Calculated properties

amorphous Ge0.16Sb0.09Te0.16Se0.59
functional: r2SCAN+rVV10
remark: a learned potential made the glass
density (d): 4.666 g/cc
elastic modulus: 16.1 GPa
mean coordination number: 2.45
bond length (mean): 2.496 angstrom
formation energy E_f: -0.112 eV/atom

amorphous silicon boron oxynitride (B/(Si+B) = 0.36, N/(N+O) = 0.26)
functional: r2SCAN+rVV10
remark: a learned potential made the glass
density (d): 2.222 g/cc
elastic modulus: 75.6 GPa
mean cation coordination number: 3.62
bond length (mean): 1.583 angstrom
formation energy E_f: -2.27 eV/atom

amorphous In60Ga26Al14 oxide
functional: r2SCAN+rVV10
remark: a learned potential made the glass
density (d): 6.024 g/cc
elastic modulus: 110 GPa
mean cation coordination number: 5.22
bond length (mean): 2.052 angstrom
formation energy E_f: -2.03 eV/atom

amorphous Si0.78Al0.22O1.89
functional: r2SCAN+rVV10
remark: a learned potential made the glass
density (d): 2.358 g/cc
elastic modulus: 78.6 GPa
mean cation coordination number: 4.01
bond length (mean): 1.648 angstrom
formation energy E_f: -3.00 eV/atom